DFT results

We ran LAK ΔSCF on r²SCAN geometries on an In atom (neighbours O at 2.07, 2.10, 2.13, 2.21 and 2.23 Å; nearest metal Ga at 3.09 Å) in amorphous InGaZnO4 of low density (5.53 g/cm³) (defect-free, quenched sample 4) (remark: not checked against measurements; a learned potential made the glass) and found that its core-level In 3d binding-energy shift (relative to its element's mean in the defect-free film) is -0.07 eV.